DFT results

Q: What does PBEsol on HSE06 geometries give for Mn on In's site in bixbyite In2O3 (Ia-3) (charge 0, spin 2, on the In site with 6 O at a mean 2.19 Å, about C2 symmetry, nucleus: In with 6 O at 2.13 to 2.25 Å, 3.31 Å from the atom with the most spin, mean of 2 alike)?
A: The quadrupole coupling eQVzz/h of ¹¹⁵In is 106 MHz and the net spin on the atom (in its Voronoi cell) is 0.008 electrons.

Q: What does hybrid DFT (HSE06) give for a N_O-Zn_Ga pair in GaInO4Zn (P2/m) (Ga and Zn ordered in rows, charge +3, spin 1/2, on the O site with 1 Ga and 3 In at a mean 2.15 Å, about C1 symmetry, nucleus: In with 6 O at 2.12 to 2.32 Å, 3.07 Å from the atom with the most spin)?
A: The quadrupole coupling eQVzz/h of ¹¹⁵In is 185 MHz, the field-gradient asymmetry η is 0.53, the net spin on the atom (in its Voronoi cell) is 0.003 electrons, the net s spin on the atom (in its PAW sphere) is 0.002 electrons, the net p spin on the atom (in its PAW sphere) is 0.001 electrons and the net d spin on the atom (in its PAW sphere) is 0.001 electrons.